{"compound": "PbO2(100)", "space_group": "Pnma, #62", "system": "4.1 Å thin film", "method": "HSE06+BSE", "lowest direct exciton binding energy [eV]": 0.887}
{"compound": "Ge2SnF8", "space_group": "C2/m, #12", "system": "ultrathin sheet, 1L", "method": "HSE06+BSE", "lowest direct exciton binding energy [eV]": 2.180, "EX (lowest bright state) [eV]": 3.271}
{"compound": "Cu2SnCl6", "space_group": "R3", "system": "sheet, 1 layer", "method": "HSE06+BSE", "lowest direct exciton binding energy [eV]": 1.226, "EX (lowest bright state) [eV]": 1.411}
{"compound": "A-type La2O3", "method": "HSE06+BSE", "remark": "doubtful", "lowest direct exciton binding energy [eV]": 0.560, "index of refraction n at a wavelength of 589 nm accounting for electron-hole attraction": 2.167, "experimental value": "refractive index = 2"}
{"compound": "CsBrF6", "space_group": "R-3m, #166", "method": "HSE06+BSE", "lowest direct exciton binding energy [eV]": 2.955, "EX (lowest bright state) [eV]": 3.247}
{"compound": "WSTe", "space_group": "R3m, #160", "system": "ultrathin sheet, 2 layers thick", "method": "G0W0+BSE", "lowest direct exciton binding energy [eV]": 0.284, "EX (lowest bright state) [eV]": 1.900}
{"compound": "Ba4C2N4Br2ICl", "space_group": "P1, #1", "method": "evGW0+BSE", "lowest direct exciton binding energy [eV]": 0.997, "index of refraction n at a wavelength of 589 nm accounting for electron-hole attraction": 1.919}
{"compound": "TeSe3O8", "space_group": "Pm, #6", "method": "G0W0+BSE", "lowest direct exciton binding energy [eV]": 0.704, "EX (lowest bright state) [eV]": 4.473, "threshold energy for strong absorption (10 per micrometer) [eV]": 4.329, "reflectivity R(λ = 589 nm) [%]": 13.33, "index of refraction at 589 nm": 2.150}
{"compound": "ordered In0.5Al0.5Se(010)", "space_group": "P-1, #2", "system": "5.0 Å thin film", "method": "HSE06+BSE", "lowest direct exciton binding energy [eV]": 0.792, "EX (lowest bright state) [eV]": 1.590}
{"compound": "AuAsO4", "space_group": "I-4, #82", "method": "HSE06+BSE", "lowest direct exciton binding energy [eV]": 1.744, "EX (lowest bright state) [eV]": 2.187}
{"compound": "IrSF", "space_group": "P3m1, #156", "system": "ultrathin sheet, 2 layers thick", "method": "HSE06+BSE", "lowest direct exciton binding energy [eV]": 0.546, "EX (lowest bright state) [eV]": 1.965}
{"compound": "Na5HClF3", "space_group": "Cm, #8", "method": "HSE06+BSE", "lowest direct exciton binding energy [eV]": 1.560, "EX (lowest bright state) [eV]": 4.631, "index of refraction n at a wavelength of 589 nm accounting for electron-hole attraction": 1.627}
{"compound": "BiYO3", "space_group": "Pna21, #33", "method": "HSE06+BSE", "lowest direct exciton binding energy [eV]": 0.431, "EX (lowest bright state) [eV]": 3.982, "threshold energy for strong absorption (10 per micrometer) [eV]": 3.861, "reflectivity R(λ = 589 nm) [%]": 18.24, "index of refraction at 589 nm": 2.491}
{"compound": "CuBC4N4", "space_group": "P-43m, #215", "method": "G0W0+BSE", "lowest direct exciton binding energy [eV]": 1.597, "EX (lowest bright state) [eV]": 3.622, "threshold energy for strong absorption (10 per micrometer) [eV]": 3.497, "reflectivity R(λ = 589 nm) [%]": 9.665, "index of refraction at 589 nm": 1.902}
{"compound": "NaTaBr6", "space_group": "C2/m, #12", "system": "ultrathin sheet, 1L", "method": "HSE06+BSE", "lowest direct exciton binding energy [eV]": 2.459, "EX (lowest bright state) [eV]": 1.625}
{"compound": "TiCl2", "space_group": "R3m, #160", "system": "ultrathin sheet, 2 layers thick", "method": "HSE06+BSE", "lowest direct exciton binding energy [eV]": 0.525, "EX (lowest bright state) [eV]": 1.130}
{"compound": "SrAl2Ge2O8", "space_group": "P-3", "method": "HSE06+BSE", "lowest direct exciton binding energy [eV]": 1.165, "EX (lowest bright state) [eV]": 4.669, "index of refraction n at a wavelength of 589 nm accounting for electron-hole attraction": 1.688}
{"compound": "KNa2YCl6", "space_group": "R3, #146", "method": "HSE06+BSE", "lowest direct exciton binding energy [eV]": 2.158, "EX (lowest bright state) [eV]": 4.978, "index of refraction n at a wavelength of 589 nm accounting for electron-hole attraction": 1.753}
{"compound": "MgTe(010)", "space_group": "Pmmn, #59", "system": "7.0 Å thin film", "method": "HSE06+BSE", "lowest direct exciton binding energy [eV]": 1.211, "EX (lowest bright state) [eV]": 2.293}
{"compound": "M'-type LuTaO4", "method": "HSE06+BSE", "remark": "doubtful", "lowest direct exciton binding energy [eV]": 1.089, "EX (lowest bright state) [eV]": 5.193, "index of refraction n at a wavelength of 589 nm accounting for electron-hole attraction": 2.205}
{"compound": "Hf2SnSSe5", "space_group": "Cm, #8", "system": "ultrathin sheet, 1L", "method": "HSE06+BSE", "lowest direct exciton binding energy [eV]": 0.436, "EX (lowest bright state) [eV]": 1.040}
{"compound": "GeS", "space_group": "P3m1, #156", "system": "ultrathin sheet, 3 layers thick", "method": "HSE06+BSE", "lowest direct exciton binding energy [eV]": 0.350}
{"compound": "TaNbO5", "space_group": "Cm", "method": "HSE06+BSE", "lowest direct exciton binding energy [eV]": 0.722, "EX (lowest bright state) [eV]": 3.813, "index of refraction n at a wavelength of 589 nm accounting for electron-hole attraction": 2.140}
{"compound": "YCu3P2", "space_group": "P-3m1", "system": "(11-20) surface, 3.9 Å film", "method": "HSE06+BSE", "lowest direct exciton binding energy [eV]": 0.465, "EX (lowest bright state) [eV]": 0.945}
{"compound": "Hf2ZrSnS8", "space_group": "C2/m", "system": "sheet, 1 layer", "method": "HSE06+BSE", "lowest direct exciton binding energy [eV]": 0.720, "EX (lowest bright state) [eV]": 1.521}
{"compound": "SbBO3", "space_group": "P-1, #2", "system": "ultrathin sheet, 1L", "method": "HSE06+BSE", "lowest direct exciton binding energy [eV]": 1.635, "EX (lowest bright state) [eV]": 3.735}
{"compound": "LiAgSb2O4", "space_group": "Pm", "method": "HSE06+BSE", "lowest direct exciton binding energy [eV]": 0.401, "index of refraction n at a wavelength of 589 nm accounting for electron-hole attraction": 2.476}
{"compound": "Si2GeO6", "space_group": "Ima2, #46", "method": "HSE06+BSE", "lowest direct exciton binding energy [eV]": 1.313, "index of refraction n at a wavelength of 589 nm accounting for electron-hole attraction": 1.641}
{"compound": "RbCdBiCl6", "space_group": "P312, #149", "method": "HSE06+BSE", "lowest direct exciton binding energy [eV]": 1.263, "EX (lowest bright state) [eV]": 3.821, "index of refraction n at a wavelength of 589 nm accounting for electron-hole attraction": 2.002}
{"compound": "SnZnSeTe", "space_group": "P63mc, #186", "system": "ultrathin sheet, 1L", "method": "HSE06+BSE", "lowest direct exciton binding energy [eV]": 0.449, "EX (lowest bright state) [eV]": 1.825}
{"compound": "LaSF(11-20)", "space_group": "P-6m2, #187", "system": "4.1 Å thin film", "method": "HSE06+BSE", "remark": "doubtful", "lowest direct exciton binding energy [eV]": 1.214, "EX (lowest bright state) [eV]": 1.594}
{"compound": "LiAuC2(11-20)", "space_group": "P-6m2, #187", "system": "5.6 Å thin film", "method": "HSE06+BSE", "lowest direct exciton binding energy [eV]": 1.092, "EX (lowest bright state) [eV]": 1.758}